DFT results

Within MACE-MPA-0 (machine-learned potential), monoclinic CrMn₂Se₃ in C2/m is found to have a ΔEf of -0.4 eV atom⁻¹.